Simulation summary

| Crystal | Symmetry | Functional | Stiffness matrix element C44 [GPa] | Poisson's ratio (Hill) | Polycrystalline longitudinal sound velocity [km s⁻¹] | S-wave velocity of the polycrystalline material [km s⁻¹] | Elastic Debye temperature θD [K] |
|---|---|---|---|---|---|---|---|
| Ba5Ga5Al | P-6m2 | PET-OMAD-S (machine-learned potential) | 14.39 | 0.239 | 3.064 | 1.795 | 191.2 |
| Gd2Au2In | P4/mbm | PET-OMat-S (machine-learned potential) | 32.16 | 0.356 | 2.980 | 1.409 | 162.1 |